* Cd2TiSnO6 (#146): SevenNet-l3i5 (machine-learned potential) elastic Debye temperature 357.0 K
* HfZrN (#31): PET-OMAD-S (machine-learned potential) (remark: doubtful: the cell is unstable against strain in DFT) bulk modulus 176 GPa
* Cu2SeO5 (C2/m): PBE density 4.438 g/cm³, mean distance to the nearest neighbour 1.774 Å, lattice constant a 9.633 Å, lattice constant b 6.550 Å, lattice constant c 8.101 Å, β of the conventional cell 123.1 °
* tetragonal perovskite SrHfO3, Ba-on-Sr substitution, 1 in 8: PET-OMat-S (machine-learned potential) substitution energy 0.25 eV
* Si5C (#119), neutral Si vacancy (site 1 of 3), 30-atom cell: PBEsol density of states within about 0.4 eV of the Fermi level 0.054 states/eV per atom
* SnS (010) (#62), 10.0 Å film: PBE0@PBE ionization energy 5.59 eV; vs experiment: SnS (Pnma): ionisation energy = 4.71 eV (single crystal, 300 K, XPS)
* TaMoS2Se2 (#187), neutral Mo vacancy, 24-atom cell, from the pure elements: PET-OMAD-S (machine-learned potential) (remark: doubtful: it includes the strain energy of another functional's geometry) formation energy 5.27 eV
* Al3GaP4 (010) (#8), 5.8 Å film: PBE+D3(BJ) electron affinity 4.41 eV
* Zr3HfO8 (#38), neutral O vacancy (site 3 of 6), 24-atom cell, from the pure elements: SevenNet-0 (machine-learned potential) formation energy 6.10 eV
* Sc2In2GaN5 (#160), neutral N self-interstitial, 30-atom cell: PBE0 calculated widest gap near the Fermi level 1.280 eV, calculated gap between filled and empty levels 0.000 eV, net spin moment of the cell 1 μB, largest spin moment on one atom 0.176 μB
* AgTlSe (Pnma), (010) surface, 4.6 Å film: PBE0@PBE calculated smallest direct gap 2.371 eV
* 2H-WTe2, two-dimensional (2D) nanosheet, 1 layer: rev-vdW-DF2 mean distance to the nearest neighbour 2.734 Å, height between the outermost atoms 3.641 Å, lattice constant a 3.533 Å
* Ni3In2Bi2 (#12): PBE shortest distance between two atoms 2.684 Å
* Ag3Cl2Br (Immm): PBE lattice constant a 4.020 Å, lattice constant b 5.699 Å, lattice constant c 12.04 Å
* Hf3ZrO8 (#38), Y-on-Hf substitution (site 1 of 2), 1 in 6: PET-OMat-S (machine-learned potential) substitution energy 2.10 eV
* rock-salt NaBr (Fm-3m): PBE bulk modulus 19 GPa; vs experiment: bulk modulus = 19.9 GPa (298 K)